According to r2SCAN+rVV10, PtSnHfSe₆ in P312, #149 has a mean atomic volume of 25 Å^3/atom.
According to HISS, In₂Cu₆N in Fm3̄m, #225 has a mean atomic volume of 13 Å^3/atom.